When La3Si2O8Cl (C2/c) is calculated with r²SCAN, the formation energy is -3.50 eV atom⁻¹.
When Cu2InAlS4 (I-4) (at 300 K) is calculated with r²SCAN, the cutoff frequency for 50% of the phonon heat transport is 36 cm-1 and the cutoff frequency for 90% of the phonon heat transport is 59 cm-1.
We ran r2SCAN + spin-orbit coupling on holes in SrRh2Ge2 (I4/mmm) (remark: The undoped crystal's own electrons and holes change the coefficient by 10 μV/K or more up to 10²¹ per cm³ at 300 K, up to 10²¹ at 600 K and up to 10²¹ at 900 K, and the second set's often at heavier doping and lower temperature too. Those values, of which some even have their sign reversed, hang on the overlap, and on giving electrons and holes the same relaxation time) and found that its 900 K Seebeck coefficient when doped to 1e+18 carriers per cubic centimeter is -2 μV K⁻¹, its 900 K Seebeck coefficient when doped to 1e+19 carriers per cubic centimeter is -2 μV K⁻¹, its 900 K Seebeck coefficient when doped to 1e+20 carriers per cubic centimeter is -2 μV K⁻¹ and its 900 K Seebeck coefficient when doped to 1e+21 carriers per cubic centimeter is -2 μV K⁻¹.
When MgHg2Te3 (Cmc21) is calculated with r2SCAN+rVV10, the formation energy is -0.43 eV atom⁻¹.